Crystal, Symmetry, System, Theory, Remark, Formation energy for EF in the middle of the band gap [eV]
monoclinic SrTeSe2, Pm, "Te-site vacancy, Wyckoff site 1b, x = 0.33, y = 0.5, z = 0.87, growth conditions minimizing the defect formation energy", r²SCAN+rVV10 with HSE06 band edges, further charges may be stable, 0.90